crystal, system, functional, remark, result
the reaction Al(iPr-amd)I2* → AlI2* + iPr-amd* on Al/Cu-terminated θ-CuAl2(101), "iPr-amd: N,N'-diisopropylacetamidinate", harmonic transition-state theory on RPBE//rev-vdW-DF2, -, log10 of the reverse reaction rate per site in s⁻¹ at unit coverages and 300 °C 9.0; log10 of the probability of reaction per surface impingement from the gas at 300 °C -15.9
RuCl2(CO)3* + Si* -> RuCl(CO)3* + SiCl* on Ru (0001), -, harmonic transition-state theory on r2SCAN+rVV10//rev-vdW-DF2, "the same calculation in rev-vdW-DF2 missed its lab check on barriers; a ligand is bound by another atom than usual; only an estimate, as no saddle converged; further bonds break past the saddle", log10 of the reverse reaction rate per site in s⁻¹ at unit coverages and 300 °C 3.2
the reaction Si3H8* → SiH3SiH2SiH2* + H* on Ni-terminated δ-Ni2Si(100) (axes b < a < c) precovered with 5.7 CO per nm², 1.05 nm² cell, harmonic transition-state theory on rev-vdW-DF2, "this method missed its lab check on clean surfaces' barriers; the layer rearranges into a higher form than its reference, and a lower one may exist", "log10 of the reverse reaction rate per site in s⁻¹ at unit coverages and 300 °C 9.7; log10 of the reactive uptake coefficient at 300 °C, excluding site blocking by the layer 0.0"
CH2N* dissociation to CH2* + N* on the Ti5Si3(0001) surface exposing both Si and Ti, -, harmonic transition-state theory on rev-vdW-DF2, this method missed its lab check on barriers; the program warned about an electronic state; an adsorbed atom has sunk below the surface, log10 of the reverse reaction rate per site in s⁻¹ at unit coverages and 300 °C -21.2
Si3H8* → SiH3SiH2* + SiH3* step on a mixed Ni/Si-terminated NiSi(111) slab carrying 8.6 co-adsorbed CO per nm², simulation cell of 1.16 nm² in the surface plane, harmonic transition-state theory on RPBE//rev-vdW-DF2, "the surface itself rearranges; the layer rearranges into a higher form than its reference, and a lower one may exist; the barrier may be too high, as the path starts above the reactants' lowest state", log10 of the reverse reaction rate per site in s⁻¹ at unit coverages and 300 °C -16.6
elementary step Pt(CH3)2(CO)2* + * → Pt(CH3)(CO)2* + CH3* on Pt(111), -, harmonic transition-state theory on RPBE//rev-vdW-DF2, a ligand is bound by another atom than usual, log10 of the reverse reaction rate per site in s⁻¹ at unit coverages and 300 °C 2.3
N2O(ads) → N2(ads) + O(ads) on Mo(110) at a CH2CHCHCH2 precoverage of 1.8 nm⁻², simulation cell of 1.12 nm² in the surface plane, harmonic transition-state theory on r2SCAN+rVV10//rev-vdW-DF2, "the same calculation in rev-vdW-DF2 missed its lab check on clean surfaces' barriers; the layer has a lower arrangement that the search missed; the layer rearranges into a higher form than its reference, and a lower one may exist; no saddle, as the path falls straight to the products", "log10 of the reverse reaction rate per site in s⁻¹ at unit coverages and 300 °C -19.4; log10 of the reactive uptake coefficient at 300 °C, excluding site blocking by the layer 0.0"
reaction Ir(cod)(Cp)* + O* → Ir(cyclo[CCHCHCHCH])(cod)* + OH* on Ir(111), "cod: 1,5-cyclooctadiene", harmonic transition-state theory on r2SCAN+rVV10//rev-vdW-DF2, "the same calculation in rev-vdW-DF2 missed its lab check on barriers; an adsorbate's ring lies on the surface, and has nearly left its metal; a lower path, on which other bonds change too, may exist; only an estimate, as no saddle converged", log10 of the reverse reaction rate per site in s⁻¹ at unit coverages and 300 °C -17.2